Q: What does AM05 give for a neutral Zn-on-P antisite in SrCaZnPAs (Cmc21) (30-atom cell, from the pure elements) (remark: doubtful: it includes the strain energy of another functional's geometry)?
A: The formation energy E_f is 3.71 eV.

Task: estimate the r2SCAN result for a V_Ti[0] center in orthorhombic ordered Zr0.75Ti0.25N (Cmmm, #65) (supercell size: 32 atoms, reference: pure elements).
Answer: formation energy E_f 2.56 eV